Within HSE06 hybrid DFT, substitutional silver on the rhodium site (Ag_Rh) in IrRhIn₂ (P4/mmm) (1 in 8) is found to have a N(E) within ~0.4 eV of E_F of 0.328 states/eV per atom.

Substitutional tin on the antimony site (Sn_Sb) in half-Heusler MgPdSb (5% Sn) was studied in MS-PBEl, where its N(E) within ~0.4 eV of E_F equals 0.383 states/eV per atom.

Ti₆TaMoCu₄ (I4/mmm) was studied in HSE06 hybrid DFT, where its N(E) within ~0.4 eV of E_F equals 0.955 states/eV per atom and its highest zone-center phonon frequency of the computed cell equals 267.1 cm⁻¹.

Within DFT (PBEsol), a neutral La interstitial in MgLa2Ge2 (P4/mbm) (30-atom cell) is found to have a N(E) within ~0.4 eV of E_F of 0.471 states/eV per atom.

Within DFT-LDA, Mo12IrNiAl2 (Pmm2) (remark: doubtful: the average over energy may be far from the value at the Fermi level itself, and can even change the other way) is found to have a N(E) within ~0.4 eV of E_F of 0.816 states/eV per atom.

Within HSE06 hybrid DFT, substitutional iron on the cobalt site (Fe_Co) in CoPd₂Al₃ (P4/mmm) (1 in 4) (remark: doubtful: the cell isn't fully relaxed) is found to have a N(E) within ~0.4 eV of E_F of 0.229 states/eV per atom, a DOS spin polarization near E_F of -8.05 %, a total spin magnetic moment of the cell of 6.585 μ_B and a maximum atom-resolved spin moment of 2.011 μ_B.

Substitutional antimony on the sulfur site (Sb_S) (site 4 of 4) in V₂TaMoS₈ (P6̄m2) (1 in 24) was studied in r²SCAN+D3(BJ), where its N(E) within ~0.4 eV of E_F equals 0.324 states/eV per atom, its DOS spin polarization near E_F equals -35.09 %, its total spin magnetic moment of the cell equals 5.13 μ_B and its maximum atom-resolved spin moment equals 0.950 μ_B.

A neutral manganese antisite on the iridium site (Mn_Ir) in VMnIrNi (Pmmm) (32-atom cell) was studied in r2SCAN meta-GGA (remark: doubtful), where its N(E) within ~0.4 eV of E_F equals 0.767 states/eV per atom, its DOS spin polarization near E_F equals -39.72 %, its total spin magnetic moment of the cell equals 22.03 μ_B and its maximum atom-resolved spin moment equals 3.500 μ_B.

Substitutional iridium on the tantalum site (Ir_Ta) in α-tantalum hemicarbide (P3̄m1) (16.7% Ir) was studied in r2SCAN meta-GGA, where its N(E) within ~0.4 eV of E_F equals 0.441 states/eV per atom.

Within rVV10, HfSnS3Te (P3m1) (remark: doubtful) is found to have a N(E) within ~0.4 eV of E_F of 0.383 states/eV per atom.

Within WC, substitutional aluminum on the magnesium site (Al_Mg) in Mg₂TiIn₃S₈ (R3̄m) (1 in 4) is found to have a N(E) within ~0.4 eV of E_F of 0.276 states/eV per atom, a DOS spin polarization near E_F of 64.71 %, a total spin magnetic moment of the cell of 2.586 μ_B and a maximum atom-resolved spin moment of 1.019 μ_B.

Within HSE06 hybrid DFT, substitutional arsenic on the phosphorus site (As_P) (next to 3 Ir and 6 Mg) in MgIrP (P6̄2m) (16.7% As) is found to have a N(E) within ~0.4 eV of E_F of 0.160 states/eV per atom.

Mg₂Pd₅Ag₂Au₃ (C2/m) was studied in vdW-DF-C09, where its N(E) within ~0.4 eV of E_F equals 0.366 states/eV per atom.

A neutral molybdenum antisite on the niobium site (Mo_Nb) (next to 6 Se) in NbMoSSe₃ (Pmm2) (24-atom cell) was studied in rVV10, where its N(E) within ~0.4 eV of E_F equals 0.498 states/eV per atom.

A neutral nitrogen vacancy defect (Vac_N) in Zr₃N (R3̄c) (32-atom cell) was studied in r2SCAN meta-GGA, where its N(E) within ~0.4 eV of E_F equals 0.753 states/eV per atom.

A neutral hafnium vacancy defect (Vac_Hf) in HfTa₂MoC₄ (I4̄m2) (32-atom cell) was studied in r2SCAN meta-GGA, where its N(E) within ~0.4 eV of E_F equals 0.239 states/eV per atom.

Within r²SCAN+SOC, Mg₂Au₄CuSn (R3̄m) is found to have a N(E) within ~0.4 eV of E_F of 0.281 states/eV per atom.

ScCo2 (P63/mmc) was studied in HSE03, where its N(E) within ~0.4 eV of E_F equals 0.397 states/eV per atom, its DOS spin polarization near E_F equals 11.25 % and its maximum atom-resolved spin moment equals 1.894 μ_B.

Ta₄WTe₁₀ (Cm) was studied in optB88-vdW, where its N(E) within ~0.4 eV of E_F equals 0.609 states/eV per atom.

Sc substituting for Ti in Ti2Ir6B (Fm-3m) (1 in 8) was studied in optB88-vdW, where its N(E) within ~0.4 eV of E_F equals 0.370 states/eV per atom.

Within HISS, Sc₂Co₃Al (R3̄m) is found to have a N(E) within ~0.4 eV of E_F of 0.568 states/eV per atom.

Within optB88-vdW, Ge substituting for Si (site 4 of 4) in Nb4IrPd3Si4 (Pm) (1 in 8) is found to have a N(E) within ~0.4 eV of E_F of 0.546 states/eV per atom.

Within DFT (PBEsol), substitutional ruthenium on the iridium site (Ru_Ir) in Ir₄InSe₈ (I4̄m2) (1 in 8) is found to have a N(E) within ~0.4 eV of E_F of 0.315 states/eV per atom.

Within HSE06 hybrid DFT, substitutional nitrogen on the oxygen site (N_O) (4-fold site) in La₂ScPdO₆ (C2/m) (1 in 18) (remark: doubtful: the cells may differ in a second way, such as a distortion that only some of them made, so their differences needn't come from the stated change) is found to have a N(E) within ~0.4 eV of E_F of 0.005 states/eV per atom.